{"formula": "Th₄Ni₃Ir", "sg": "Pmc2₁", "xc": "DFT-r2SCAN", "volume per atom [Å^3/atom]": 22.1}
{"formula": "V₇S₈", "sg": "P-3m1", "xc": "DFT-PBE", "volume per atom [Å^3/atom]": 14.8}
{"formula": "Rb₂CrBrCl₃", "sg": "Aea2", "xc": "r2SCAN+U+rVV10", "volume per atom [Å^3/atom]": 29.5}
{"formula": "ScAsO₄", "sg": "I4₁/a", "xc": "DFT-PBE", "volume per atom [Å^3/atom]": 10.7}